monoclinic CaMgHg₂Zn₃S₇ (space group #8) | LDA | theoretical smallest direct gap 1.287 eV